Calculated properties

HfS₂ (P-3m1) with V replacing 11.1% of the Hf atoms, i.e. 1.7×10²¹ V atoms per cm³, layered bulk crystal, periodic neutral dopants, pristine r2SCAN+rVV10 cell, no SOC
functional: HSE06 on r2SCAN+rVV10 geometries
remark: not checked against measurements
calculated centroid of the second-lowest majority-spin impurity band in the band gap, measured from the valence band maximum: 1.28 eV
calculated lowest energy of the second-lowest majority-spin impurity band in the forbidden gap, measured from the valence-band maximum: 1.17 eV
calculated upper band edge of the second-lowest majority-spin defect band in the gap, relative to the valence band top: 1.34 eV
filling of the second-lowest majority-spin impurity band in the gap: 0.0 %
fraction of the second-lowest majority-spin impurity band in the gap localized on V: 77 %
projection of the second-lowest majority-spin in-gap impurity band onto the atoms adjacent to V: 9 %